Calculated properties

Formula & Space group & Case & Functional & Seebeck coefficient at 900 K and an electron concentration of 10²⁰ cm⁻³ with a scattering rate proportional to the density of states [μV K⁻¹] & p-type Seebeck coefficient S (10²⁰ cm⁻³, 900 K, DOS-proportional scattering) [μV K⁻¹] \\
\hline
Sr$_3$BiN & Pm$\bar{3}$m, cubic & temperature: 900, bands: hse06, doping: 20 & Boltzmann transport with scattering in proportion to the density of states (r2SCAN's bands fitted to HSE06's, with spin-orbit coupling) & -132 & 53 \\
Ta$_4$Pt$_5$Ge$_5$ & I$\bar{4}$, tetragonal & temperature: 900, doping: 20 & scattering in proportion to the density of states in r2SCAN with spin-orbit coupling & -195 & 357 \\